First-principles data

amorphous In-Ga-Zn oxide (In:Ga:Zn = 5:1:6), O atom (bonded to 2 In and 2 Zn at 1.98 to 2.18 Å), defect-free, quenched sample 4 / r²SCAN with semicore states (remark: such values missed their lab check; a learned potential made the glass) / quadrupole coupling C_Q of ¹⁷O 3.48 MHz
Mo(NH3)(PF3)2 adsorbed on Mo/N-terminated β-Mo2N(001) / rev-vdW-DF2 (remark: some starts fell apart, so it may be short-lived) / net Bader charge on the adsorbate -0.78 e / work function change on adsorption (one adsorbate per 1.62 nm²) -0.16 eV / highest harmonic wavenumber of the adsorbate 3439 cm-1
amorphous In-Ga-Zn-O (In:Ga:Zn = 1:3:6), Zn atom (bonded to 4 O; 3.85 Å from the defect) at an O vacancy (charge 0; the missing O was bonded to 2 Ga and 2 Zn; nearest metals Ga at 1.4 Å, Ga at 1.6 Å, Zn at 2.1 Å, Zn at 2.5 Å and Zn at 3.3 Å) / HSE06 on r²SCAN geometries (remark: such values missed their lab check; a learned potential made the glass) / quadrupole coupling C_Q of ⁶⁷Zn 25.1 MHz
Te_S in free-standing monolayer 1T-PtS₂ / r²SCAN+rVV10 / most stable charge with Fermi level in mid gap 0.00 e
LaAlO₃ with an amorphous structure, reaction La-O + NH3 → La-NH2 + H-O of one molecule with one La-O bond, at one 2.37 Å bond picked for a low product, with the attacked La bonded to 6 O, and the leaving O to 4 La at angles of 96°, 115° and 138° to the bond / r²SCAN on r²SCAN+rVV10 geometries (remark: not checked against measurements; a learned potential made the glass; other bonds change too; the search is unsure in glasses with a metal) / energy of the molecule beside the bond before it reacts (relative to the free gas and the empty glass) -0.61 eV
gaseous Al(acac)2⁺, singlet, cation of: bis(acetylacetonato)aluminium / ωB97X-D3(BJ) / Hirshfeld charge on the Al atom 0.68 e / Hirshfeld charge on each acetylacetonato ligand 0.16 e
clean RuAl(110) surface, O atom (bonded to Mo, and to Al and 2 Ru of the surface) of intact adsorbed MoOCl4, adsorbed at an areal density of 1.00/nm² / RPBE ΔSCF on r²SCAN+rVV10 geometries (remark: not checked against measurements; at best metastable, as a reacted form is lower) / core-level O 1s binding-energy shift (relative to O bonded to Mo in gaseous MoOCl4, after adding the adsorbate-free surface's work function) -3.18 eV
Co(EtCp)2 adsorbed on Si-terminated CoSi2(111) / r²SCAN+rVV10//rev-vdW-DF2 (remark: the same calculation in rev-vdW-DF2 missed its lab check on binding energies) / harmonic free energy of adsorption at 10 Pa (200 °C) -0.37 eV / harmonic free energy of adsorption at 10 Pa (300 °C) -0.06 eV / harmonic free energy of adsorption at 10 Pa (400 °C) 0.25 eV
HfZrO4 (space group Pc), La on Zr's site, polar orthorhombic phase, Hf and Zr in alternate (001) planes, charge +2, spin 3/2, about C1 symmetry, nucleus: O with 1 Hf at 2.09 Å, 1 O at 2.09 Å, 1 Zr at 2.14 Å and 1 La at 2.32 Å, 5.2 Å from the atom with the most spin / hybrid DFT (HSE06) (remark: a lower, rearranged state exists; the ground state is unsure; the defect's images may have set the spin's place) / principal ¹⁷O hyperfine value (smallest in size) 9.20 MHz / principal ¹⁷O hyperfine value (middle in size) 9.40 MHz / principal ¹⁷O hyperfine value (largest in size) -77.7 MHz / core-polarization part of the isotropic ¹⁷O hyperfine coupling 25.1 MHz
the reaction CH3N(C)CH2CNCH3* + O* → CH3N(C)CH2CNCH2* + OH* on Ni(111) / r²SCAN+rVV10//rev-vdW-DF2 (remark: not checked against measurements) / reaction energy (each species adsorbed separately) 0.55 eV
O vacancy near the amorphous Al₂O₃/β-Ga₂O₃(2̄01) interface, 3.1 Å into the β-Ga2O3 from interface 2, at a site bonded to 3 Ga / hybrid DFT (HSE06) (remark: one site in one model; a metastable level; this method missed its lab check) / transition level above valence band of amorphous Al2O3 (+1/0) 2.40 eV / transition level below conduction band of amorphous Al2O3 (+1/0) 3.04 eV
Mo growth on the Mo(110) surface by thermal ALD with HMoCp(CO)3/O₂ cycles, doses: 10 Pa for 2 s then 100 Pa for 10 s, with 5 s purges / a mean-field microkinetic model on rev-vdW-DF2 (worse than guessing on published processes) (remark: this model missed its lab check; the model has no sink for the precursor's carbon, so any that stays limits growth; saturation is unsure, as dense layers rebuild the surface; rests on which adsorbates are assumed to crowd each other; the precursor may go on decomposing, so the real window may end far lower; the film may be impure) / lowest temperature of the ALD window (scanned from 50 to 400 °C) 375 °C
a-InGaZnO₄ functionalized with OH at 6.9 groups/nm², Cl atom (bonded to Zr; accepting an H bond from O; Cl-Zr 2.44 Å) of intact adsorbed ZrCl4, adsorbed at an areal density of 0.86/nm² / r²SCAN ΔSCF on r²SCAN+rVV10 geometries (remark: not checked against measurements; one small patch, and a learned potential made the glass; the surface is metastable, as it has a lower form; a bond of the surface opens) / core-level Cl 2p3/2 binding-energy shift (relative to Cl bonded to Zr in gaseous ZrCl4) -3.59 eV / initial-state part of the Cl 2p3/2 shift (relative to Cl bonded to Zr in gaseous ZrCl4) -2.56 eV / final-state (screening) part of the Cl 2p3/2 shift (relative to Cl bonded to Zr in gaseous ZrCl4) -1.03 eV
3R-molybdenum disulphide, point defect Siᵢ, growth conditions chosen to minimise the dopant's formation energy, Si chemical potential -0.26 eV referenced to the element / r²SCAN+rVV10 with HSE06 band edges (remark: a lower state may be missing; not checked against measurements) / formation energy with Fermi level at valence band top (charge +2) 1.84 eV / formation energy with Fermi level at valence band top (charge +1) 2.98 eV / formation energy with Fermi level at valence band top (charge 0) 4.02 eV / formation energy with Fermi level in mid gap 3.27 eV
an adlayer of NH3 on Si-terminated hexagonal MoSi2(10-11), 1.07 nm² cell / RPBE//rev-vdW-DF2 (remark: not checked against measurements; at best metastable in rev-vdW-DF2) / mean adsorption energy per adsorbate (negative if bound) (3.7 per nm²) -0.02 eV
GeH₂(OH)-GeH₃ + F⁻ reaction in water (Ge-Ge cleavage, Ge cluster model), extra explicit waters: 3, etchant: 1 M, mechanism: associative / ωB97M-V/SMD//B3LYP-D4 (remark: this method missed its lab check) / Gibbs energy of the product complex relative to the separated reactants (25 °C) 37.8 kJ/mol
Si(110) surface with each topmost Si atom bonded to one H atom, etch step (*Si)(*SiH)2SiH + HBr(g) → (*Si)(*SiH)SiHBr + *SiH2 (HBr breaking the Si-Si chain bond), 1.25 nm² slab model / rev-vdW-DF2//r²SCAN+rVV10 (remark: r2SCAN+rVV10 missed its lab check on barriers) / activation barrier (from the adsorbed state) 1.47 eV / transition-state energy (relative to the separated reactants) 1.31 eV / reverse barrier 1.22 eV / overall barrier (largest rise from any state to a later one) 1.47 eV
zincblende gallium arsenide, point defect Cl_As, charge +1, spin 1/2, about C3v symmetry, nucleus: As with 4 Ga at 2.45 to 2.46 Å, 8.39 Å from the atom with the most spin, mean of 6 alike / PBEsol on HSE06 geometries (remark: this charge is never the stable one; the isotropic part lacks core polarization; in a test radical the isotropic part was over 25% off the all-electron value) / isotropic ⁷⁵As hyperfine coupling a 17.0 MHz / axial ⁷⁵As hyperfine coupling b (A∥ = a + 2b) 0.39 MHz
La-doped wurtzite Al₀.₇₅Sc₀.₂₅N with La on 16.7% of cation sites, (0001) film, biaxial strain ε = -2%, one quasi-random cation arrangement in an Al₂₈Sc₁₂La₈N₄₈ cell / HSE06 on r²SCAN+rVV10 geometries (remark: this method missed its lab check) / calculated band gap (counting any defect levels) 3.29 eV
Si₀.₅Ge₀.₅(100)(2×1) with one H per dimer atom, after H-to-F exchange of 6.5 H/nm², removal of one surface atom as SiF3(g), A = 1.23 nm² per surface cell / RPBE//r²SCAN+rVV10 (remark: not checked against measurements; a rebuilt layer, which a real surface needn't reach; an upper bound; one random arrangement of the alloy) / removal energy (at the easiest site found, with any ligands taken from the surface) 2.26 eV
α-cristobalite SiO₂(101) (4.9 single silanols/nm²), ordered monolayer of the silanetriol C12H28O3Si (O-H* + R-Si(OH)3 → O-Si(OH)2R* + H2O, R = dodecyl), surface density 4.9 molecules per nm², 2 in each cell / r²SCAN+rVV10 on rev-vdW-DF2 geometries (remark: this kind of calculation missed its lab check; such changes were mostly too negative; the silanes aren't cross-linked) / change in work function on coating (the step in the vacuum level, with no band bending) -0.06 eV
gas-phase dissociative ionization e⁻ + AlMe3(OMe2) → AlMe3⁺ + Me2O + 2 e⁻ / CCSD(T)//ωB97X-D3(BJ) (remark: not checked against measurements) / thermochemical threshold energy at 0 K 9.86 eV
amorphous Al₂O₃ with 7.2 OH per 100 Å² of surface, reaction C3H9Si* + H2 → C3H10Si + H* at a full inhibitor layer of (dimethylamino)trimethylsilane (bound by SiMe3(NMe2) + H* → SiC3H9* + C2H7N; 2.7 per nm²), 1.11 nm² slab cell, gas phase at 10 Pa / transition-state theory on r²SCAN+rVV10 (remark: this method missed its lab check on layers' densities and losses; one patch of a glass that a learned potential made; the slab has a lower form; with estimated vibrations) / log10 of the net rate per site in s⁻¹, ignoring competing reactions (150 °C) -25.6 / log10 of the net rate per site in s⁻¹, ignoring competing reactions (250 °C) -20.2 / log10 of the net rate per site in s⁻¹, ignoring competing reactions (350 °C) -16.5 / log10 of the net rate per site in s⁻¹, ignoring competing reactions (450 °C) -13.9
gaseous Ir(CO)3⁺, cation of: tricarbonyliridium / ωB97M-V//ωB97X-D3(BJ) / ground-state spin multiplicity 1
amorphous In-Ga oxide (In:Ga = 1:1), O atom (of a hydroxyl; neighbours In at 2.18 Å (which has 6 O), In at 2.19 Å (6 O); H at 0.981 Å; 0.98 Å from the defect) at interstitial H (charge +1; as a hydroxyl; nearest metals In at 2.7 Å, In at 2.7 Å, In at 2.7 Å, Ga at 3.0 Å and In at 3.3 Å) / DFT (r2SCAN) (remark: not checked against measurements; a learned potential made the glass; without the cell's charged background, about 0.2 eV higher per unit of positive charge; with the core hole its sign may differ) / initial-state O 1s binding-energy shift (relative to its element's mean in the defect-free film) 0.26 eV / initial-state O 1s binding-energy shift (relative to the same atom without the defect) 0.58 eV
the gas-phase dissociation GaBr3(thf)⁺ → GaBr3 + THF⁺, thf: tetrahydrofuran / ωB97M-V//ωB97X-D3(BJ) (remark: not checked against measurements) / dissociation energy at 0 K 1.12 eV
the gas-phase dissociative electron attachment e⁻ + ZrOF → ZrF + O⁻ / B2GP-PLYP-D3(BJ)//ωB97X-D3(BJ) (remark: not checked against measurements; a ground state's spin is unsure; spin-contaminated) / thermochemical threshold energy at 0 K 6.47 eV
clean TiN(100) surface, MoOCl4 adsorbed on a full inhibitor layer of acetylacetone (enol) (bound by Hacac → C5H7O2* + ½ H2; 3.4 per nm²), less one molecule per cell,, 1.78 nm² slab cell, gas phase at 10 Pa / transition-state theory on rev-vdW-DF2//r²SCAN+rVV10 (remark: not checked against measurements; its electronic state is in doubt; with estimated vibrations) / log10 of the equilibrium fractional coverage by the intact molecule, ignoring reactions (400 °C) 0.0
β-Ga2O3 (C2/m) with F on 1.67% of the O sites (9.5×10²⁰ cm⁻³), periodic array of neutral dopants, site beside 3 Ga (1 of them tetrahedral), at the undoped r2SCAN lattice, site symmetry m, no spin-orbit coupling / TASK on r²SCAN geometries (remark: the same calculation in HSE06 missed its lab check; another form is close in energy, and other methods may prefer it) / optical effective mass along a (undoped host with as many electrons in rigid bands) 0.456 m_e / optical effective mass along b (undoped host with as many electrons in rigid bands) 0.433 m_e / optical effective mass normal to a and b (undoped host with as many electrons in rigid bands) 0.427 m_e
wet-etch step in which HCl in water breaks the In-As bond of the InAs cluster model InCl₂(H₂O)-AsH₂, 3 extra explicit H2O, [preassociated etchant] = 1 M, via initial coordination of the entering group to the metal / ωB97M-V/SMD//B3LYP-D4 (remark: this method missed its lab check; the metal has fewer neighbors than in many solids, so may react far more easily than its film; the metal may hold too few waters; ωB97M-V's barriers on metals are below measured ones) / gas-phase electronic part of the Gibbs energy barrier at 25 °C 70.8 kJ/mol / continuum solvation part of the Gibbs energy barrier at 25 °C -8.7 kJ/mol / zero-point part of the Gibbs energy barrier at 25 °C -12.9 kJ/mol / thermal enthalpy part of the Gibbs energy barrier at 25 °C -1.0 kJ/mol / entropic (-TΔS) part of the Gibbs energy barrier at 25 °C 2.8 kJ/mol
gas-phase reaction Al(NMe2) → Al + NMe2 / a collision-limit estimate on r²SCAN-D4//PBE0-D3(BJ) (remark: not checked against measurements) / log10 of an upper bound on the high-pressure rate constant in s⁻¹ (200 °C) -21.1 / log10 of an upper bound on the high-pressure rate constant in s⁻¹ (300 °C) -14.5 / log10 of an upper bound on the high-pressure rate constant in s⁻¹ (400 °C) -9.8
Ag (space group Fm-3m), slip by 1/2[110] on (001) / DFT (r2SCAN) (remark: not checked against measurements) / unstable stacking fault energy (relaxed only along the normal) 440 mJ/m² / fraction of the slip at the energy's maximum (relaxed only along the normal) 0.5 / greatest restoring stress (relaxed only along the normal) 5.22 GPa